TiCu2Au3 (P4/mmm)
functional: r²SCAN
N(EF) including spin-orbit coupling: 0.47 per eV per atom

CaCrOsP2 (I-4m2)
functional: r²SCAN
N(EF) including spin-orbit coupling: 0.27 per eV per atom
E_coh with spin-orbit coupling: 4.79 eV/atom